First-principles data

Crystal; Symmetry; System; Method; Result
Heusler Ni2MnSn; Fm-3m; (110) surface, slab: large; r²SCAN; "DFT-r2SCAN adsorption energy of atomic hydrogen -0.67 eV; E_ads of CH₃ (r2SCAN) 0.68 eV; atomic hydrogen adsorption energy minus CH₃ adsorption energy from the r²SCAN meta-GGA -1.35 eV"
H1 Na6 O6 P1; P2₁3; -; r²SCAN; enthalpy of formation -1.9 eV/atom
Al1 N3 Sc4; Cmcm; neutral V_{Al} center, Al-rich growth conditions; r²SCAN; formation energy E_f 1.9 eV
Ag2MgSn2Cl8; C2; -; r²SCAN+rVV10; K_0 29 GPa